Computed values

1. Hf2Pb in I4/mmm, no spin: r²SCAN+rVV10 bulk modulus B0 110 GPa
2. CrTa2B2 (310) in #127, spin polarisation off: r²SCAN+rVV10 specific surface energy 4.28 J/m^2
3. Nd2NCl2 in #164: r²SCAN+rVV10 heat of formation -2.21 eV per atom
4. Ga4SnO8 in C2/m: r²SCAN+rVV10 computed bandgap energy 2.93 eV
5. Sc2AsSe in #166: r2SCAN surface energy of the most stable facet and termination 0.65 J/m^2, work function of the most stable termination of the lowest-energy surface 3.26 eV
6. Li2Mn2Si2O7 in Ama2: r²SCAN+U heat of formation -2.63 eV per atom
7. MoWO4 in #2: r²SCAN+rVV10 maximum on-site magnetic moment 0.47 Bohr magnetons, magnetization 0.00 T, unsigned degree of spin polarisation at EF 0.00 %
8. Al7Ag5Ba in #44, neutral missing aluminum atom (v_{Al}): r2SCAN total magnetic moment difference (cell with one vacancy minus perfect cell) 0.00 Bohr magnetons
9. Ti12Zr4YBa15O48 in #8: r2SCAN computed bandgap energy 0.12 eV
10. HgCu2SiTe4 in #82: r²SCAN+rVV10 density ρ 6.51 g/cm3, energy relative to competing phases 19 meV per atom, cohesive energy Ec 3.09 eV per atom; vs expt.: HgCu2SiTe4 (stannite, I-42m): density 6.551 g/cm³ (300 K, X-ray)
11. ZnCaF4 (001) in #88: r2SCAN IP 8.61 eV
12. IrScO4 in #14: r2SCAN maximum on-site magnetic moment 0.68 Bohr magnetons, magnetization 0.00 T, lowest energy among non-FM spin configurations, referenced to FM -47 meV per magnetic atom
13. AgCuTiTe3 in C2/m: HSE06 heat of formation -0.49 eV per atom
14. VTi4SiSb2 in #140: r²SCAN+rVV10 maximum on-site magnetic moment 1.34 Bohr magnetons, magnetization 0.00 T, unsigned degree of spin polarisation at EF 0.00 %, lowest energy among non-FM spin configurations, referenced to FM -49 meV per magnetic atom
15. BiNi2La2 in #65: r2SCAN heat of formation -0.57 eV per atom
16. W in Im-3m, (310) surface: r2SCAN vacuum work function 4.07 eV; vs expt.: work function 4.5 eV ((310) face, cold field emitter)
17. Al3NiY3Ge2 in #189: r2SCAN equilibrium crystal shape (ECS) elongation 1.27, equilibrium crystal shape (ECS) flatness 1, Wulff area ratio A_{hkl}/A_total for the dominant form 49 %, weighted surface energy of the Wulff shape 1.24 J/m^2, formation energy ΔEf for a 5 nm crystallite -0.619 eV per atom, sphericity of the Wulff shape 0.95
18. SrMg2(PO4)2 in P-3: PBE0 computed bandgap energy 7.44 eV
19. TcHf15O32 in #8: r2SCAN density ρ 11.46 g/cm3, energy relative to competing phases 143 meV per atom, cohesive energy Ec 7.54 eV per atom
20. KB6 in Pm-3m, (211) surface: r2SCAN specific surface energy 1.61 J/m^2
21. Al6NbZr in #123: r2SCAN shear elastic modulus 105 GPa, Young modulus 245 GPa
22. Cd2InBi5 in Cm, (31-2) surface: r²SCAN+rVV10 specific surface energy 0.46 J/m^2
23. IrLaGe in #109: r2SCAN bulk modulus B0 115 GPa
24. BaBi3Fe3TiO12 in P1: r2SCAN maximum on-site magnetic moment 3.68 Bohr magnetons, magnetization 0.00 T, lowest energy among non-FM spin configurations, referenced to FM -134.7 meV per magnetic atom
25. AlTi3C2 in #194, dilute solid solution of sulfur: r2SCAN heat of solution of sulfur on the carbon sublattice -1.97 eV, enthalpy of solution of S substituting for C at the solubility limit 1.36 eV, S_C defect relaxation volume ΔV_rel 8.6 Å3
26. Mg8Cd3ZnS12 in P1: r²SCANh average volume per atom 23.0 Å³/atom
27. G-phase Co16Hf6Ge7 (100): r2SCAN specific surface energy 2.15 J/m^2
28. SnAl2Te in #122: r2SCAN lowest E_f (antisite pair) 0.79 eV
29. MgLi4 in #166: r²SCAN+rVV10 density ρ 0.82 g/cm3, energy relative to competing phases 10 meV per atom, cohesive energy Ec 1.67 eV per atom, electronic DOS g(EF) 0.39 per eV per atom
30. Ca7MgO16 (011) in #1: r2SCAN specific surface energy 0.77 J/m^2
31. Ni3Ta4 in #191: r²SCAN+rVV10, with faces that a learned potential relaxed and DFT didn't E_f (5 nm NP, from slabs relaxed by MLIP, not DFT) 0.104 eV per atom
32. CaRhIn2 in Pnma: r2SCAN shear elastic modulus 33 GPa, Young modulus 86 GPa